Calculated properties

We ran r2SCAN+rVV10 on the band of the rock of CH3 bonded to Si (mixed with the antisymmetric Si-C stretch of CH3 bonded to Si; skeletal bend at Si bonded to three C and O; the 2nd highest in wavenumber of 3 such; 8 modes per cell) on silylated α-cristobalite SiO2(101) (OSiMe3 coverage 2.4 nm⁻², OH coverage 2.4 nm⁻²) (1.6 nm² cell) (remark: not checked against measurements; one of several forms of this termination) and found that its surface-normal component of the infrared intensity per cell is 9.2 km/mol. We ran DFT-PBEsol on the band of the bend of NH bonded to Al and Hf (mixed with the rock of NH2 bonded to Al; the lower in wavenumber of 2 such; one mode per cell) at the reacting site after the step N-H* + Hf(NMe2)4 → N-Hf(NMe2)3* + HNMe2 on AlN(10-10) with 1 ML NH2 atop surface Al and 1 ML H atop surface N (one per site) (0.9 nm² cell) (remark: not checked against measurements; the product may have lower forms; rough, from few k-points) and found that its in-plane infrared intensity Ix + Iy per cell is 70 km/mol. We ran DFT-PBEsol on the band of the bend of OH bonded to Ge (4 modes per cell) at the reacting site before the step O-H* + HfCl4 → O-HfCl3* + HCl on Ge(100)-(2×1), with one OH and one H on each dimer, and every OH on the same side of the row (1.3 nm² cell) (remark: not checked against measurements) and found that its surface-normal component of the infrared intensity per cell is 130 km/mol. We ran r2SCAN+rVV10 on the band of the rock of CH3 bonded to N (the 2nd highest in wavenumber of 3 such; 2 modes per cell) at the reacting site after the step Si-H* + HfCp(NMe2)3 → Si-Hf(C5H5)(NMe2)2* + HNMe2 on Si(100)-(2×1), with one H on each dimer atom (1.2 nm² cell) (remark: not checked against measurements; this method's intensities are noisy on Si and Ge, and weak ones by twofold or more; the product may have lower forms) and found that its surface-normal component of the infrared intensity per cell is 2.0 km/mol. When the band of the rock of CH3 bonded to N (the 2nd highest in wavenumber of 3 such; one mode per cell) at the reacting site before the step NMe2* + H* → HNMe2 (earlier: HNMe2 dissociates at a bond to H) on Ru(0001) (clean) (1.0 nm² cell) is calculated with DFT-PBEsol (remark: not checked against measurements), the surface-normal component of the infrared intensity per cell is 0.0 km/mol. When the band of the bend of OH bonded to two Al (the highest in wavenumber of 3 such; 6 modes per cell) at the reacting site before the step O-H* + HfCl4 → O-HfCl3* + HCl on OH-terminated α-Al2O3(0001) with 15.3 bridging OH nm⁻² (1.4 nm² cell) is calculated with DFT-PBEsol (remark: not checked against measurements; rough, from few k-points), the in-plane infrared intensity Ix + Iy per cell is 990 km/mol. When the band of the bend of CH bonded to two C and Hf (the 5th highest in wavenumber of 5 such; 3 modes per cell) at the reacting site after the step N-H* + HfCp(NMe2)3 → N-Hf(C5H5)(NMe2)2* + HNMe2 on β-Si3N4(0001) with 6.0 NH2 and 6.0 NH per nm² (1.5 nm² cell) is calculated with rev-vdW-DF2 (remark: not checked against measurements; the product may have lower forms), the surface-normal component of the infrared intensity per cell is 23 km/mol. We ran DFT-PBEsol on the band of the O-H stretch of OH bonded to two Hf (the 3rd highest in wavenumber of 3 such; one mode per cell) on amorphous HfO2 surface with 6.7 OH groups per nm² (1.2 nm² cell) (remark: not checked against measurements; one small patch, and a learned potential made the glass) and found that its surface-normal component of the infrared intensity per cell is 2.9 km/mol.